| crystal | symmetry | case | theory | remark | result |
|---|---|---|---|---|---|
| rutile (titanium(IV) oxide) | - | V<sub>O</sub>–V<sub>Ti</sub> center, charge -2 | r2SCAN | - | Bader charge of Ti (one atom 3.0 Å from the defect's centre) 2.25 e; Bader charge of O (one atom 3.1 Å from the defect's centre) -1.01 e; Bader charge of Ti (one atom 3.3 Å from the defect's centre) 2.30 e; Bader charge of O (mean over 3 atoms 3.6 Å from the defect's centre) -1.19 e; Bader charge of Ti (one atom 3.6 Å from the defect's centre) 2.31 e; Bader charge of O (one atom 3.8 Å from the defect's centre) -1.18 e |
| Si3Ge (P-4m2) with B on 0.694% of the Si sites (2.5×10²⁰ cm⁻³) | - | ordered alloy, periodic array of neutral dopants, site beside 4 Si, at the undoped r2SCAN lattice, site symmetry -42m | r2SCAN | not checked against measurements; another form is close in energy, and other methods may prefer it | linear lattice strain per dopant density -6.17 Å³; computed change in the band gap from the dopants' lattice strain alone -0.013 eV |
| metallic silver (Ag) | Fm-3m, cubic | La_Ag at the ISF on the (111) plane | r2SCAN (VASP) | - | Bader charge of La (on the site nearest the fault plane) 1.4 e; shortest La-Ag distance (on the site nearest the fault plane) 3.019 Å; displacement of La off its site (on the site nearest the fault plane) 0.00 Å; Bader charge of La (far from the fault) 1.4 e; shortest La-Ag distance (far from the fault) 3.016 Å; displacement of La off its site (far from the fault) 0.00 Å |
| second transition state in the aqueous cleavage of the Si-C bond of Si(OH)3-CH3 (a cluster model of a low-k organosilicate) by F⁻ | - | 3 further explicit waters, etchant at 1 mol/L, associative path; at this point: Si-C breaks and H transfer | ωB97M-V/SMD//B3LYP-D4 | - | Si-C Wiberg bond order (bond to the leaving group) 0.20; intrinsic atomic orbital charge on the central Si 1.92 e; intrinsic atomic orbital charge on the leaving C -1.02 e |
| one S atom on free-standing pristine monolayer h-BN | - | - | r2SCAN+rVV10 | r2SCAN+rVV10 missed the one such barrier measured; bonds of the sheet break open; the atom probably desorbs more easily than it passes | barrier to pass through the sheet from where it lands 6.61 eV |
| Ce-substituted HfO<sub>2</sub> with the tetragonal P42/nmc structure and an Ce cation fraction of 3.12% | - | stress-free, one quasi-random Hf31CeO64 cell | r2SCAN+rVV10 | - | density 10.475 g/cm³; effective polar phonon frequency 148 cm-1 |
| a-InGaZnO<sub>4</sub> (low density, 4.75 g/cc) | - | O atom (bonded to 2 Ga and 1 Zn; 2.64 Å from the defect) at an O vacancy (charge +2; the missing O was bonded to 1 In, 1 Ga and 1 Zn; nearest metals Zn at 1.9 Å, In at 2.2 Å, Ga at 2.5 Å, Ga at 3.2 Å and Ga at 3.3 Å) | r2SCAN | such values missed their lab check; a learned potential made the glass | quadrupole coupling C_Q of ¹⁷O 5.45 MHz; field-gradient asymmetry η 0.11 |
| monoclinic (P21/c) HfO2 with In on 12.5% of the cation sites and Ta on 12.5% of the cation sites | - | stress-free, one quasi-random Hf24In4Ta4O64 cell | r2SCAN | not checked against measurements | shortest edge of the pseudocubic cell 5.109 Å; middle edge of the pseudocubic cell 5.172 Å; longest edge of the pseudocubic cell 5.297 Å |
| clean Si(001)-2×1 | - | reaction C2H2(g) → C2H2* (addition to dangling bonds; one C atom bonds to each site) at the two atoms of one dimer (bare Si and bare Si), 2.36 nm² cell | rev-vdW-DF2//r2SCAN+rVV10 | not checked against measurements | reaction energy (from the separated reactants to the product) -2.76 eV |
| amorphous Ga-Zn oxide (Ga:Zn = 5:1) | - | O atom (bonded to 3 Ga; 3.02 Å from the defect) at interstitial H (charge -1; as H on metal; nearest metals Zn at 1.7 Å, Ga at 1.7 Å, Zn at 3.1 Å, Ga at 3.2 Å and Zn at 3.2 Å) | r2SCAN | such values missed their lab check; a learned potential made the glass; usually not the lowest form at this charge; includes a lasting rearrangement of the glass | quadrupole coupling C_Q of ¹⁷O 6.35 MHz; field-gradient asymmetry η 0.32 |
| Ag_Rh defect 1.2 Å below the Rh(110) surface | - | - | BEEF-vdW on rescaled rev-vdW-DF2 geometries | the same calculation in rev-vdW-DF2 missed its lab check on pure metals | substitution energy (Ag taken from solid Ag, Rh returned to solid Rh) 0.81 eV; segregation energy (from the like site 5.2 Å deep, negative if this site is favored) -0.28 eV |
| monoclinic HfO2 | P21/c | C on O's site, on the O site with 3 Hf neighbours at a mean 2.08 Å, net spin 0 μB at charge +2 and 1 μB at charge +1, in a metastable form at charge +2 | r2SCAN | one charge is never the lowest (negative U); the spin is unsure; a lower electronic state was found; such values missed their lab check | relaxation energy (charge +2, from the geometry of charge +1) 1.17 eV; Huang Rhys factor (charge +2, from the geometry of charge +1) 29; effective phonon energy (charge +2, along the +2/+1 configuration coordinate) 34 meV; relaxation energy (charge +1, from the geometry of charge +2) 1.17 eV; Huang Rhys factor (charge +1, from the geometry of charge +2) 31; effective phonon energy (charge +1, along the +2/+1 configuration coordinate) 32 meV |
| gas-phase dissociation EtCOOH⁺ → C2H5 + HOCO⁺ | - | parent molecule: propionic acid | ωB97M-V//ωB97X-D3(BJ) | not checked against measurements | dissociation energy at 0 K 1.75 eV |
| rutile TiO<sub>2</sub> with 1 Ti replaced by Ga and 1 interstitial hydrogen in a supercell of 16 formula units | - | lowest arrangement found, stress-free, space group P1, the ideal rutile cell's axes a ≤ b, single domain at 0 K and fixed strain | PBEsol | the same calculation in r2SCAN+rVV10 missed its lab check; the rutile cell can't hold a distortion that may lower it; the cell is polar, so this may be a frozen ferroelectric's response; undoped rutile TiO2 comes out much too soft | permittivity between fields of ±1 MV/cm (along c) 292; polarization induced by 1 MV/cm (along c, in the stiffer sense) 25.44 μC/cm²; energy density stored at 1 MV/cm (along c, in the stiffer sense) 10.01 J/cm³; polarization induced by 1 MV/cm (along c, in the softer sense) 26.10 μC/cm²; energy density stored at 1 MV/cm (along c, in the softer sense) 9.62 J/cm³ |
| ML SnSe (structure type: SnS) | - | at -2% biaxial strain, in a form with no polar shift, on the polar form's lattice | r2SCAN+rVV10 | not checked against measurements | energy relative to the polar form 39.10 meV per 4-atom cell |
| a Si vacancy near the interface of HfO2 on Si(001) | - | 1.7 Å into the Si from interface 1, the upper (001) face of Si against HfO2, at a site bonded to 4 Si | TASK | one site in one model; a metastable level in HSE06; not converged with the cell's size; the same calculation in HSE06 missed its lab check | transition level above valence band of Si (0/-1) 0.60 eV |
| copper (Cu) | Fm-3m, cubic | in shear on (001) along [100], other stresses relaxed | r2SCAN | - | shortest Cu-Cu distance (among the unstrained crystal's neighbours, at the highest stress) 2.46 Å; longest Cu-Cu distance (among the unstrained crystal's neighbours, at the highest stress) 2.74 Å |
| Al–O bond cleavage in AlF<sub>2</sub>(H<sub>2</sub>O)-OAl(OH)<sub>2</sub>(H<sub>2</sub>O) (a cluster model of Al<sub>2</sub>O<sub>3</sub>) by HF in aqueous solution | - | 3 further explicit waters, etchant at 1 mol/L, a path on which the metal first binds the new group | B3LYP-D4/C-PCM | this method missed its lab check; the metal has fewer neighbors than in many solids, so may react far more easily than its film; the metal may hold too few waters; ωB97M-V's barriers on metals are below measured ones; forms with a further bridge, which can be much lower, were left out | Gibbs energy rise at 25 °C (between the two points that set ωB97M-V's barrier) 40.9 kJ/mol |
| amorphous SiO2 with 4.1 OH per nm² | - | HfI4 adsorbed on a full inhibitor layer of butylphosphonic acid (bound by BuPO3H2 + OH* → PC4H10O3* + H2O; 3.4 per nm²), less one molecule per cell,, 1.45 nm² cell | transition-state theory on HSE06-D3(BJ)//r2SCAN+rVV10 | not checked against measurements; one patch of a glass that a learned potential made; the slab has a lower form; with estimated vibrations | Arrhenius activation energy of molecular desorption (250 °C) 2.54 eV; log10 of the rate constant of molecular desorption in s⁻¹ (150 °C) -12.3; log10 of the rate constant of molecular desorption in s⁻¹ (250 °C) -6.5; log10 of the rate constant of molecular desorption in s⁻¹ (350 °C) -2.6 |
| IrAl | Pm-3m, cubic | freestanding 1.06 nm (110) film, 5 atomic layers, with 7.9 H atoms/nm² adsorbed in an ordered layer on the top face | PBEsol + non-self-consistent spin-orbit coupling on rescaled r2SCAN geometries | - | density of states at the Fermi level (per atom of the conductor) 0.252 states/(eV atom) |
| NiSi2 | Fm-3m | free-standing 1.86 nm thick (111) film, 18 atomic layers, both faces Si-terminated and cut 0.78 Å above the next Ni layer, 300 K, current along [10-1] | r2SCAN | not checked against measurements | ballistic conductance per width (Fermi level shifted by -0.2 eV) 9.79 G₀/nm; ballistic conductance per width (Fermi level shifted by -0.1 eV) 11.3 G₀/nm; ballistic conductance per width (Fermi level shifted by +0.1 eV) 11.7 G₀/nm; ballistic conductance per width (Fermi level shifted by +0.2 eV) 12.8 G₀/nm |
| cyclo[C(CHCH<sub>3</sub>)CHCHCHCH](ads) on CoSi<sub>2</sub>(111), Si-terminated | - | - | rev-vdW-DF2 | - | shortest bond from adsorbate C to surface Si 1.96 Å; shortest bond from adsorbate C to surface Co 2.29 Å; longest C-C bond length within the adsorbate 1.52 Å |
| a single Mo adatom at an A step (with a square microfacet) of Ir(111) | - | - | transition-state theory on PBEsol with r2SCAN+rVV10's prefactor | the same calculation in r2SCAN+rVV10 missed its lab check on barriers | rate per path of hopping on the terrace (25 °C) 240 s⁻¹; rate per path of hopping on the terrace (100 °C) 27000 s⁻¹; rate per path of hopping on the terrace (250 °C) 5.8e+06 s⁻¹; rate per path of hopping on the terrace (400 °C) 1.1e+08 s⁻¹ |
| interstitial H in amorphous In-Ga-Zn oxide (In:Ga:Zn = 1:3:2) | - | 168-atom sample no. 1 | r2SCAN + transition-state theory | a learned potential made the glass; the activation energy is too high, to judge by measurements | log10 of the defect's diffusivity in cm²/s (at 100 °C, Fermi level at the conduction band minimum, with trapping at charge -1) -19.5; log10 of the defect's diffusivity in cm²/s (at 200 °C, Fermi level at the conduction band minimum, with trapping at charge -1) -15.6; log10 of the defect's diffusivity in cm²/s (at 300 °C, Fermi level at the conduction band minimum, with trapping at charge -1) -13.1; log10 of the defect's diffusivity in cm²/s (at 400 °C, Fermi level at the conduction band minimum, with trapping at charge -1) -11.3 |